Computed values

We ran r²SCAN + T-matrix and Boltzmann transport on indium-site vanadium in zincblende indium phosphide (1×10^20 uncharged defects per cm³, each with 2 unpaired electrons) (remark: this method missed its lab check; leaves out scattering by the defect's spin or reorientation) and found that its mean phonon relaxation rate due to defect scattering at 0.5 THz is 0.029 ns⁻¹, its mean phonon relaxation rate due to defect scattering at 1 THz is 0.70 ns⁻¹, its mean phonon relaxation rate due to defect scattering at 1.5 THz is 5.5 ns⁻¹, its mean phonon relaxation rate due to defect scattering at 2 THz is 24 ns⁻¹ and its mean phonon relaxation rate due to defect scattering at 3 THz is 86 ns⁻¹. When N occupying the oxygen site in amorphous 4:1:1 In-Ga-Zn oxide (4-fold O site, pre-defect In–O distances 2.14/2.18/2.24/2.40 Å) is calculated with r²SCAN (remark: a learned potential made the glass; not checked against measurements, and a related check on crystals missed; one site in one model), the (+/−) charge transition level above the VBM is 0.58 eV. When one impact of a neutral 25 eV Ar atom on p(2×2) asymmetric-dimer model of clean Si(100) (incident along the normal, aimed at a point 0.1 Å from the middle of the widest gap between the top atoms, on a line that passes 2.00 Å from Si 1.4 Å below the top and 0.10 Å from Si 2.7 Å below the top, slab at 0 K) is calculated with r²SCAN molecular dynamics (remark: the slab is thin for this impact; one trajectory, not a mean), the maximum depth reached by the incident Ar (zero at the highest slab atom, positive into the slab) is 2.93 Å. When the dissociation of SiH$_{2}$OCH(CH$_{2}$N(CH$_{3}$)$_{2}$)(CH$_{3}$)* into dmap* and SiH$_{2}$* on the Si-terminated NiSi$_{2}$(111) surface (dmap: 1-dimethylamino-2-propoxide) is calculated with harmonic transition-state theory on RPBE//rev-vdW-DF2, the 200 °C forward rate constant, log10(k/s⁻¹) is 10.1, the 300 °C forward rate constant, log10(k/s⁻¹) is 10.8, the 400 °C forward rate constant, log10(k/s⁻¹) is 11.2 and the log10 of the reverse rate coefficient in s⁻¹ per surface site at 300 °C, for unit coverages of the reacting species is 9.6. When IrF$_{4}$* on Ir(211) is calculated with rev-vdW-DF2 (remark: this method missed its lab check on binding energies; some starts fell apart, so it may be short-lived), the harmonic ΔG$_{ads}$ at 200 °C, 10 Pa is -1.98 eV, the harmonic ΔG$_{ads}$ at 300 °C, 10 Pa is -1.71 eV and the harmonic ΔG$_{ads}$ at 400 °C, 10 Pa is -1.45 eV. We ran RPBE//r²SCAN+rVV10 on the reaction Si2H6(g) → Si2H5* + H* (dissociative adsorption; Si2H5 goes to the Ge atom and H to the Sn atom) at the two atoms of one dimer (bare Ge and bare Sn) on otherwise H-covered Ge(001)-2×1 (2.56 nm² cell) (remark: not checked against measurements) and found that its pre-reaction adsorption energy, negative when bound is 0.23 eV and its energy of the product relative to the separated reactants is -0.49 eV. When an O atom (bonded to 2 Ga and 1 Zn; 2.21 Å from the defect) at interstitial H (charge +1; as a hydroxyl; nearest metals Zn at 2.5 Å, Zn at 2.5 Å, In at 2.7 Å, Ga at 3.0 Å and Ga at 3.0 Å) in a-InGaZnO$_{4}$ model prepared by cooling at 270 K/ps is calculated with r²SCAN (remark: not checked against measurements; a learned potential made the glass; without the cell's charged background, about 0.2 eV higher per unit of positive charge; with the core hole its sign may differ), the O 1s binding energy shift without final-state effects, relative to the O average in the defect-free film is 0.26 eV and the change in the atom's initial-state O 1s binding energy on introducing the defect is 0.31 eV. When CoCp(CO)2 adsorbed on fluorinated monoclinic HfO2(001), with 7.6 bridging F per nm² (coverage 0.95 per nm², intact) is calculated with r²SCAN+rVV10 (remark: one of several forms of this termination; the surface is metastable, as it has a lower form), the length of the shortest adsorbate-to-surface O-Hf bond is 2.45 Å, the largest adsorption-induced change in Co-C bond length is -0.043 Å, the largest change in C–C bond distance upon adsorption is -0.032 Å and the largest adsorption-induced change in C-O bond length is 0.011 Å.